DFT results

AlGa2Sb3 (P3m1, no. 156), neutral interstitial Al, 24-atom cell, from the pure elements; PBEsol (remark: doubtful: it includes the strain energy of another functional's geometry); defect formation enthalpy ΔH_f: 1.1 eV
ordered W0.5Mo0.5S1.5Se0.5 (Cm, no. 8), neutral Mo monovacancy, 36-atom cell, from the pure elements; PBE+D3(BJ); defect formation enthalpy ΔH_f: 6.5 eV
GeSc2SeTe3, neutral Se monovacancy in a sheet, 28-atom cell, from the pure elements; MACE-MPA-0 (machine-learned potential); defect formation enthalpy ΔH_f: 1.7 eV
CSn (P63mc, no. 186), neutral Sn monovacancy (site 2 of 2), 32-atom cell, Sn-rich; PBE+D3(BJ) (remark: doubtful: the cell isn't fully relaxed); defect formation enthalpy ΔH_f: 6.2 eV
C3Ta2V (P-3m1, no. 164), neutral vanadium monovacancy, 24-atom cell, from the pure elements; PBE; defect formation enthalpy ΔH_f: 4.2 eV
ordered In0.5Ga0.5Te (R-3m, no. 166), neutral Te monovacancy, 28-atom cell, from the pure elements; PBEsol (remark: doubtful); defect formation enthalpy ΔH_f: 1.9 eV
Si5Ge4Sn (Imm2), neutral Si-on-Sn antisite, 50-atom cell, from the pure elements; PBE; defect formation enthalpy ΔH_f: -0.4 eV
Co4Nb4PbSn3 (P-43m, no. 215), neutral Nb monovacancy (site 1 of 2), 24-atom cell, from the pure elements; MACE-MPA-0 (machine-learned potential); defect formation enthalpy ΔH_f: 3.0 eV
S3SeVW (P3m1, no. 156), neutral S monovacancy (site 3 of 3), 24-atom cell, from the pure elements; MACE-MPA-0 (machine-learned potential) (remark: doubtful: it includes the strain energy of another functional's geometry); defect formation enthalpy ΔH_f: 2.7 eV
MoSeTe, neutral Te antisite on the Se site in a sheet, 36-atom cell, from the pure elements; MACE-MPA-0 (machine-learned potential); defect formation enthalpy ΔH_f: 0.4 eV
InGa3O6 (Cm), neutral In-on-Ga antisite (site 2 of 3), 30-atom cell, from the pure elements; MACE-MPA-0 (machine-learned potential); defect formation enthalpy ΔH_f: 1.4 eV
LiCo2O4 (P2/m), neutral O vacancy (5-fold site), 28-atom cell, from the pure elements; PBE; defect formation enthalpy ΔH_f: 2.6 eV
ordered Zr0.5Ti0.5S2 (P21/m, no. 11), neutral S monovacancy (next to 1 Ti and 2 Zr), 24-atom cell, from the pure elements; SCAN (remark: doubtful: it includes the strain energy of another functional's geometry); defect formation enthalpy ΔH_f: 2.4 eV
ordered Si0.125Ge0.875 (P-43m, no. 215), neutral H interstitial defect, 64-atom cell, Ge-rich; MACE-MPA-0 (machine-learned potential); defect formation enthalpy ΔH_f: 1.0 eV
Fe4GeMgO8 (F-43m, no. 216), neutral Fe monovacancy, 28-atom cell, from the pure elements; r²SCAN (remark: doubtful: it includes the strain energy of another functional's geometry); defect formation enthalpy ΔH_f: 3.0 eV
CHf3N5Zr3 (Cm, no. 8), neutral Hf monovacancy (site 1 of 3), 36-atom cell, from the pure elements; MACE-MPA-0 (machine-learned potential); defect formation enthalpy ΔH_f: 4.3 eV
ordered Sn0.1875Si0.3125Ge0.5 (P1, no. 1), neutral Ge monovacancy (site 5 of 8), 32-atom cell, from the pure elements; LDA (remark: doubtful: it includes the strain energy of another functional's geometry); defect formation enthalpy ΔH_f: 3.1 eV
ordered W0.5Mo0.5SSe (P-6m2, no. 187), neutral Se monovacancy, 24-atom cell, from the pure elements; PBE (remark: doubtful: it includes the strain energy of another functional's geometry); defect formation enthalpy ΔH_f: 2.4 eV
dhcp Al, neutral interstitial Al, 36-atom cell, from the pure elements; LAK (remark: doubtful: it includes the strain energy of another functional's geometry); defect formation enthalpy ΔH_f: 3.9 eV
MgAl2 (Cmmm), neutral Al vacancy (site 2 of 3), 36-atom cell, Mg-rich; PBE; defect formation enthalpy ΔH_f: 0.7 eV
Ga2Ge2ScZr (Amm2, no. 38), neutral Sc antisite on the Ge site (next to 4 Ga, 2 Ge, 4 Sc and 2 Zr), 36-atom cell, from the pure elements; PET-OMat-S (machine-learned potential); defect formation enthalpy ΔH_f: 0.2 eV
As2Ni2Sr (I4/mmm, no. 139), neutral Sr monovacancy, 25-atom cell, from the pure elements; PBE; defect formation enthalpy ΔH_f: 3.0 eV
ordered GaAs0.5Sb0.5 (P3m1, no. 156), neutral As monovacancy, 36-atom cell, from the pure elements; WC (remark: doubtful: it includes the strain energy of another functional's geometry); defect formation enthalpy ΔH_f: 2.4 eV
PTi2 (P-62m, no. 189), neutral Ti antisite on the P site (site 1 of 2), 27-atom cell, P-rich; PET-MAD-S 1.6 (machine-learned potential); defect formation enthalpy ΔH_f: 6.4 eV